Compound; Space group; Case; Method; Remark; Formation energy [eV]
SrTiGeO5; P2_1/c, monoclinic; neutral strontium vacancy (V_Sr), 32-atom supercell, referenced to the pure elements; r2SCAN; doubtful: it includes the strain energy of another functional's geometry; 10.44
ordered Sn0.2Si0.1Ge0.7; Cm, monoclinic; neutral tin vacancy (V_Sn) (next to 4 Ge), 30-atom supercell, referenced to the pure elements; SevenNet-0 (machine-learned potential); -; 1.09
Mg3Cu5; C222; neutral Mg vacancy (next to 10 Cu and 2 Mg), 32-atom cell, Mg-rich; PET-OMAD-S (machine-learned potential); -; 1.23
HfSn3O8; Cmmm, orthorhombic; neutral hydrogen interstitial defect (H_i), 24-atom supercell, referenced to the pure elements; LAK; doubtful: it includes the strain energy of another functional's geometry; 1.69
2H-WSe2; P63/mmc; neutral W-on-Se antisite, 24-atom cell, Se-rich; PET-OMat-S (machine-learned potential); doubtful: it includes the strain energy of another functional's geometry; 6.86
Zr2Nb3SiCN3; Cm; neutral Nb vacancy (6-fold site), 30-atom cell, from the pure elements; PBEsol; -; 2.05
bcc metallic lithium; -; neutral lithium self-interstitial (Li_i), 54-atom supercell, referenced to the pure elements; WC; -; 0.63
Zr4CN3; Pm-3m; neutral C-on-N antisite, 32-atom cell, from the pure elements; PBEsol; doubtful; 2.01
Na6AuCuO4; Cmmm, orthorhombic; neutral copper vacancy (V_Cu), 48-atom supercell, referenced to the pure elements; SevenNet-0 (machine-learned potential); -; 1.96
MoN (molybdenum mononitride); P6_3/mmc, hexagonal; neutral molybdenum vacancy (V_Mo) (site 2 of 2), 32-atom supercell, N-rich conditions; PBEsol; -; -0.94
Pb6SiO8; P6_3mc, hexagonal; neutral silicon self-interstitial (Si_i), 30-atom supercell, referenced to the pure elements; optB88-vdW; doubtful: it includes the strain energy of another functional's geometry; -0.27
Ga2S2Te; I4_1md, tetragonal; neutral sulfur vacancy (V_S), 30-atom supercell, referenced to the pure elements; PBE+D3(BJ); doubtful: it includes the strain energy of another functional's geometry; 2.54
LiC6; P6/mmm; neutral N interstitial, 42-atom cell, Li-rich; PBE; doubtful: it includes the strain energy of another functional's geometry; 5.25
ordered AlAs0.5P0.5; P3m1, trigonal; neutral aluminum self-interstitial (Al_i), 48-atom supercell, referenced to the pure elements; MACE-MPA-0 (machine-learned potential); -; 2.33
GaAlNP; Pmm2, orthorhombic; neutral phosphorus vacancy (V_P), biaxial ε_∥ = -0.5% on (001) ≡ {001}_tet, 32 atoms/cell, μ_i from the pure elements; PBE; -; 1.18
In2GaAs2Sb; P3m1, trigonal; neutral antisite arsenic on the antimony sublattice (As_Sb), 24-atom supercell, referenced to the pure elements; RPBE; -; -0.39
orthorhombic perovskite barium titanium oxide; -; neutral hydrogen interstitial defect (H_i), 30-atom supercell, referenced to the pure elements; PBEsol; -; 0.93
HfTiSi2; Pmn21; neutral Ti vacancy, 32-atom cell, from the pure elements; PET-OMAD-S (machine-learned potential); -; 3.10
TaNbTiN3; P3, trigonal; neutral antisite tantalum on the titanium sublattice (Ta_Ti), 36-atom supercell, referenced to the pure elements; PET-OMAD-S (machine-learned potential); -; 0.60
ordered In0.5Ga0.5AlO3; R3, rhombohedral; neutral aluminum vacancy (V_Al) (site 1 of 2), 40-atom supercell, referenced to the pure elements; PET-OMat-S (machine-learned potential); -; 11.34
MgBe2As2; P-3m1, trigonal; neutral antisite beryllium on the magnesium sublattice (Be_Mg), 45-atom supercell, referenced to the pure elements; r2SCAN+D3(BJ)-ATM; -; 2.04
Pb3SSeTe; P3m1, trigonal; neutral lead vacancy (V_Pb) (next to 3 S and 3 Se), 24-atom supercell, referenced to the pure elements; PBEsol; doubtful: it includes the strain energy of another functional's geometry; 2.24
TiAl3O6; R3; neutral Ti vacancy, 40-atom cell, from the pure elements; PBE; doubtful: it includes the strain energy of another functional's geometry; 1.06
Ti8C5; R-3m, rhombohedral; neutral titanium vacancy (V_Ti) (3-fold site), 26-atom supercell, C-rich conditions; r2SCAN; doubtful: it includes the strain energy of another functional's geometry; 3.16